interstitial H in loosely packed, low-density amorphous InGaZnO₄ (5.24 g/cm³) / DD-PBE0 (remark: a learned potential made the glass; not checked against measurements) / intersite standard deviation of the (+1/-1) level position (hydride centres only in the -1 state): 0.19 eV